DFT results

4H-silicon carbide (P6_3mc), substitutional Al on the Si site adjacent to substitutional F on the C site, 4H polytype, charge +1, spin 1/2, on the hexagonal site of Si and the quasi-cubic site of C, about Cs symmetry, nucleus: Si with 3 C at 1.83 to 1.85 Å, with the most spin, mean of 2 alike
functional: PBEsol on HSE06 geometries
remark: this charge is never the stable one; the isotropic part lacks core polarization
A_iso(²⁹Si): -90.1 MHz
²⁹Si anisotropic HFCC A_aniso (A∥ = A_iso + 2A_aniso): -30.1 MHz